Within r²SCAN, ordered Mg0.75Hg0.25Te (space group I-42m) (temperature: 300) is found to have a largest principal value of the r2SCAN BTE lattice thermal conductivity tensor at 300 K of 2.21 W/m-K, an isotope-pure κph at T = 300 K, averaged over directions (BTE, r2SCAN) of 2.18 W/m-K, a Γ_4ph/Γ_total of heat-carrying phonons at 300 K (r2SCAN, BTE) of 25.3 %, a phonon mean free path at which the normalized cumulative κL reaches 0.5 (BTE with r2SCAN, T = 300 K) of 70.4 nm, an aa component of the lattice thermal conductivity tensor at 300 K (BTE with r2SCAN force constants) of 2.21 W/m-K and a b-axis lattice thermal conductivity at 300 K from the Boltzmann transport equation with r2SCAN of 2.21 W/m-K.

Within r²SCAN, Ba4 Hf1 O6 (space group R-3c) is found to have a largest principal value of the r2SCAN BTE lattice thermal conductivity tensor at 300 K of 2.99 W/m-K.

Within r²SCAN, C2 Mg1 O6 Sr1 (space group R-3) is found to have a largest principal value of the r2SCAN BTE lattice thermal conductivity tensor at 300 K of 2.58 W/m-K.

Within r2SCAN+rVV10, Cd1 Te3 Zn2 (space group Cc) is found to have a largest principal value of the r2SCAN BTE lattice thermal conductivity tensor at 300 K of 6.21 W/m-K.

As1 K1 Mg1 O4 (space group R-3) was studied in r²SCAN, where its largest principal value of the r2SCAN BTE lattice thermal conductivity tensor at 300 K equals 5.13 W/m-K.

Al1 As1 Se1 Zn1 (space group R3m) was studied in r²SCAN, where its largest principal value of the r2SCAN BTE lattice thermal conductivity tensor at 300 K equals 19.25 W/m-K.

Within r2SCAN+rVV10, In4Se3S (space group Cm) (temperature: 300) is found to have a largest principal value of the r2SCAN BTE lattice thermal conductivity tensor at 300 K of 10.67 W/m-K, an isotope-pure κph at T = 300 K, averaged over directions (BTE, r2SCAN) of 7.33 W/m-K, a Γ_4ph/Γ_total of heat-carrying phonons at 300 K (r2SCAN, BTE) of 15.0 %, a phonon mean free path at which the normalized cumulative κL reaches 0.5 (BTE with r2SCAN, T = 300 K) of 89.3 nm, an aa component of the lattice thermal conductivity tensor at 300 K (BTE with r2SCAN force constants) of 1.71 W/m-K and a b-axis lattice thermal conductivity at 300 K from the Boltzmann transport equation with r2SCAN of 10.67 W/m-K.

Al1 B6 O18 Sc1 Sr6 (space group R-3) was studied in r²SCAN, where its largest principal value of the r2SCAN BTE lattice thermal conductivity tensor at 300 K equals 3.47 W/m-K.